DFT results

Q: What does r2SCAN+rVV10 give for wurtzite AlN alloyed with Zn and Zr at 16.7% and 16.7% of the cation sites, respectively ((0001) film at -1% biaxial strain, one quasi-random Al32Zn8Zr8N48 cell) (remark: not checked against measurements)?
A: The static permittivity perpendicular to c (at fixed strain) is 9.98 and the static permittivity along c (at fixed strain) is 13.32.

Task: estimate the LDA result for wurtzite AlN with Ca on 16.7% of the cation sites and Ti on 16.7% of the cation sites ((0001) film at -1% biaxial strain, one quasi-random Al32Ca8Ti8N48 cell) (remark: not checked against measurements).
Answer: static permittivity perpendicular to c (at fixed strain) 10.52 and static permittivity along c (at fixed strain) 12.88

Q: What does PBEsol give for wurtzite-type ZnO with cadmium substituted on 8.33% of the cation sites (stress-free, one quasi-random Zn44Cd4O48 cell) (remark: not checked against measurements; the gap is narrow, which makes responses unsure)?
A: The static permittivity perpendicular to c (at fixed strain) is 10.58 and the static permittivity along c (at fixed strain) is 11.40.

Q: What does LDA give for wurtzite AlN alloyed with Ca and Hf at 16.7% and 16.7% of the cation sites, respectively ((0001) film at +2% biaxial strain, one quasi-random Al32Ca8Hf8N48 cell) (remark: not checked against measurements)?
A: The static permittivity perpendicular to c (at fixed strain) is 10.36 and the static permittivity along c (at fixed strain) is 13.79.

Task: estimate the r2SCAN+rVV10 result for wurtzite GaN alloyed with Ca and Hf at 12.5% and 12.5% of the cation sites, respectively (stress-free, one quasi-random Ga36Ca6Hf6N48 cell) (remark: not checked against measurements).
Answer: static permittivity perpendicular to c (at fixed strain) 10.69 and static permittivity along c (at fixed strain) 12.58

Task: estimate the r2SCAN+rVV10 result for wurtzite GaN with Zn on 16.7% of the cation sites and Ti on 16.7% of the cation sites ((0001) film at +2% biaxial strain, one quasi-random Ga32Zn8Ti8N48 cell) (remark: not checked against measurements).
Answer: static permittivity perpendicular to c (at fixed strain) 12.00 and static permittivity along c (at fixed strain) 13.95

Task: estimate the PBEsol result for wurtzite-type AlN with lutetium substituted on 33.3% of the cation sites ((0001) film at -3% biaxial strain, one quasi-random Al32Lu16N48 cell) (remark: not checked against measurements).
Answer: static permittivity perpendicular to c (at fixed strain) 9.68 and static permittivity along c (at fixed strain) 11.43

Q: What does r²SCAN give for w-Zn0.67Mg0.33O with 4.17% Ce and 4.17% compensating vacancies on the cation sublattice (stress-free, one quasi-random Zn28Mg16Ce2O48 cell) (remark: not checked against measurements)?
A: The static permittivity perpendicular to c (at fixed strain) is 8.08 and the static permittivity along c (at fixed strain) is 10.94.

Q: What does PBEsol give for wurtzite-type AlN with lanthanum substituted on 16.7% of the cation sites ((0001) film at -3% biaxial strain, one quasi-random Al40La8N48 cell) (remark: not checked against measurements)?
A: The static permittivity perpendicular to c (at fixed strain) is 11.72 and the static permittivity along c (at fixed strain) is 13.91.

Task: estimate the r2SCAN+rVV10 result for wurtzite-type AlN with In substituting 16.7% of the cations in c-axis-oriented columns (stress-free, Al40In8N48 cell).
Answer: static permittivity perpendicular to c (at fixed strain) 8.40 and static permittivity along c (at fixed strain) 9.89

Task: estimate the PBEsol result for wurtzite GaN alloyed with Be and Sn at 16.7% and 16.7% of the cation sites, respectively (stress-free, one quasi-random Ga32Be8Sn8N48 cell) (remark: not checked against measurements).
Answer: static permittivity perpendicular to c (at fixed strain) 11.39 and static permittivity along c (at fixed strain) 12.74

Q: What does r2SCAN+rVV10 give for wurtzite AlN with In on 25% of the cation sites (stress-free, one quasi-random Al36In12N48 cell)?
A: The static permittivity perpendicular to c (at fixed strain) is 8.75 and the static permittivity along c (at fixed strain) is 10.15.